Calculated properties

| Crystal | Symmetry | Case | Theory | Remark | Result |
|---|---|---|---|---|---|
| (0001) rhombohedral Al4CuIr2 surface | R-3m | 13.3 Å film | HISS+SOC | - | calculated band gap 0.00 eV |
| monoclinic Pb4S2SeTe | C2 | neutral antisite S on the Se sublattice, 32-atom cell, from the pure elements | GGA-PBEsol | - | defect formation energy 0.06 eV |
| trigonal Fe2NbBa3O9 | P-3m1 | neutral vacancy on the Ba sublattice (site 1 of 2), 30-atom cell | r2SCAN+rVV10 | - | net spin moment of the cell 16.1 μB; largest spin moment on one atom 3.469 μB |
| orthorhombic Sc4S3 | Cmmm | neutral vacancy on the Sc sublattice (4-fold site), 28-atom cell | optB88-vdW | - | density of states within about 0.4 eV of the Fermi level 0.572 states/eV per atom |
| BaIn2Te4 | I422 | (100) surface, 8.5 Å film | DFT-LDA | - | electron affinity 4.26 eV |
| CdGePAs | I212121 | - | MACE-MPA-0 (machine-learned potential) | - | energy of formation -0.10 eV per atom |
| orthorhombic Cu2La2O5 | Pbam | Ca-on-La substitution, 1 in 8 | HSE06 hybrid DFT | doubtful: it includes the strain energy of another functional's geometry | substitution energy 2.12 eV |
| orthorhombic MoWS2Se2 | Pmn2_1 | Ta-on-W substitution, 1 in 4 | MACE-MPA-0 (machine-learned potential) | doubtful: it includes the strain energy of another functional's geometry | substitution energy -0.62 eV |
| rhombohedral NiPtHf2Si2 | R3m | - | HSE12s | - | calculated band gap 1.00 eV |
| (010) monoclinic SnKH surface | P2_1/m | 11.4 Å film | HLE16 | - | ionization potential 3.29 eV |
| (010) monoclinic Sn3GeSi2 surface | Cm | 8.5 Å film, hydrogen-capped | GGA-PBEsol | - | surface energy relative to the bulk and H2 molecules 0.281 J/m² |
| cubic AlCuRu | F-43m | Rh-on-Ru substitution, 1 in 8 | GGA-PBEsol | - | lattice constant a 5.610 Å; mean distance from the doped site to its 4 nearest neighbours 2.450 Å; change in volume per atom 0.109 % |
| cubic CoIrSc2 | Fm-3m | neutral antisite Co on the Ir sublattice, 32-atom cell | r2SCAN meta-GGA | - | density of states within about 0.4 eV of the Fermi level 0.410 states/eV per atom; spin polarisation near the Fermi level -9.32 %; net spin moment of the cell 3.132 μB; largest spin moment on one atom 1.282 μB |
| hexagonal Al3CoSc2 | P6_3/mmc | Ni-on-Co substitution, 16.7% Ni | r2SCAN meta-GGA | - | density of states within about 0.4 eV of the Fermi level 0.662 states/eV per atom |
| (110) tetragonal RuCrNb2 surface | P4/mmm | 6.6 Å film | WC | - | density of states within about 0.2 eV of the Fermi level 0.910 states/eV per atom; spin polarisation near the Fermi level -24.84 %; largest spin moment on one atom 2.365 μB |
| Pb3Sn2Se4Te | R3m | - | GGA-PBEsol | - | bulk modulus 52 GPa |